DFT results

When P incorporated on the Se sublattice (PSe) (6-fold site) in SrCaMnSe₃ (#63) (1-in-18 replacement) is calculated with r2SCAN+rVV10 (remark: not the ground state), the net spin moment of the cell is 29 μB and the largest spin moment on one atom is 4.319 μB.
We ran LDA on Cd incorporated on the Cu sublattice (CdCu) in Rb₂Cu₂TiS₄ (#132) (1-in-8 replacement) (remark: doubtful: the run may have ended in a false, metastable or unconverged electronic or spin state) and found that its net spin moment of the cell is 0.003 μB and its largest spin moment on one atom is 0.001 μB.